compound  system  theory  remark  result
W(110) (clean surface)  reaction AlEt3 → C6H14Al* + H* (by C-H scission; AlEt3 = triethylaluminium) at a full inhibitor layer of aniline (bound by aniline → C6H6N* + ½ H2; 2.7 per nm²), supercell area of 1.48 nm²  r2SCAN+rVV10  an unconfirmed saddle; the inhibitors move aside, over an unknown barrier  reacting C-H distance at the transition state 1.66 Å; reacting H-W distance at the transition state 1.80 Å; reacting C-W distance at the transition state 2.34 Å
low-cristobalite SiO2(101) carrying 4.9 Si-H moieties per nm²  reaction Si-H* + Mo(PhEt)2 → Si-Mo(PhEt)(PhEt·H)* (Mo(PhEt)2 = bis(ethylbenzene)molybdenum), 1.63 nm² surface unit cell, gas-phase pressure of 10 Pa  transition-state theory on rev-vdW-DF2//r2SCAN+rVV10  this method missed its lab check on sticking probabilities; a lower path may exist; the saddle may be that of another motion; with estimated vibrations  Arrhenius activation energy of the reaction from the adsorbed state (250 °C) 1.69 eV; log10 of the rate constant of the reaction from the adsorbed state in s⁻¹ (250 °C) -2.4; log10 of the forward rate per site in s⁻¹, ignoring the reverse reaction (250 °C) -12.2
clean TiN(100)  reaction Mo(CO)6 → Mo(CO)5* + CO* at a full inhibitor layer of thiophene (bound by thiophene → C4H3S* + ½ H2; 3.9 per nm²), supercell area of 1.78 nm²  r2SCAN+rVV10  not checked against measurements; from a constrained structure, not a true saddle; its electronic state is in doubt; the inhibitors move aside, over an unknown barrier  activation barrier (from the adsorbed state) 2.66 eV
amorphous HfO2 with 6.7 OH per nm²  reaction [C4H7O2]* + HfCl4 → Cl* + [C4H7O2]HfCl3* at a full inhibitor layer of butanoic acid (bound by nPrCOOH + OH* → C4H7O2* + H2O; 5.0 per nm²), 1.19 nm² cell  r2SCAN+rVV10  not checked against measurements; in the adsorbed product the ligand only bridges to the surface; one patch of a glass that a learned potential made  reaction energy (from the separated reactants to the adsorbed products) -0.23 eV
bare Ru(0001)  tris(acetylacetonato)rhodium adsorbed on a full inhibitor layer of (dimethylamino)trimethylsilane (bound by SiMe3(NMe2) → SiC5H14N* + ½ H2; 1.9 per nm²), less one molecule per cell,, 1.57 nm² cell  transition-state theory on rev-vdW-DF2//r2SCAN+rVV10  not checked against measurements; with estimated vibrations  Arrhenius activation energy of molecular desorption (250 °C) 1.60 eV; log10 of the rate constant of molecular desorption in s⁻¹ (150 °C) 3.6; log10 of the rate constant of molecular desorption in s⁻¹ (250 °C) 7.3; log10 of the rate constant of molecular desorption in s⁻¹ (350 °C) 9.8
bare Cu(111)  reaction Hf(NMe2)4 → C8H23HfN4* + H* (by C-H scission; Hf(NMe2)4 = tetrakis(dimethylamido)hafnium) at a full inhibitor layer of butyltrihydroxysilane (bound by Si(nBu)(OH)3 → SiC4H11O3* + ½ H2; 5.4 per nm²), less one molecule per cell,, 1.48 nm² cell, gas at 10 Pa  transition-state theory on optB88-vdW//r2SCAN+rVV10  not checked against measurements; from a constrained structure, not a true saddle; the final products' energy is unknown; the inhibitors move aside, over an unknown barrier; the reference layer relaxed to a lower form; with estimated vibrations  log10 of the net rate per site in s⁻¹, ignoring competing reactions (150 °C) -34.0; log10 of the net rate per site in s⁻¹, ignoring competing reactions (250 °C) -28.5; log10 of the net rate per site in s⁻¹, ignoring competing reactions (350 °C) -24.8
bare Co(0001)  reaction CCTBA → Co2(CO)5(C6H10)* + CO* (CCTBA = dicobalt hexacarbonyl tert-butylacetylene), 1.47 nm² cell, gas at 10 Pa  transition-state theory on optB88-vdW//r2SCAN+rVV10  r2SCAN+rVV10 missed its lab check on sticking probabilities; from a constrained structure, not a true saddle; the product can fall back, so it assumes a further step that takes 1 s; with estimated vibrations  log10 of the net rate per site in s⁻¹, ignoring competing reactions (150 °C) -0.1; log10 of the net rate per site in s⁻¹, ignoring competing reactions (250 °C) 0.1; log10 of the net rate per site in s⁻¹, ignoring competing reactions (350 °C) 0.3; log10 of the net rate per site in s⁻¹, ignoring competing reactions (450 °C) 0.5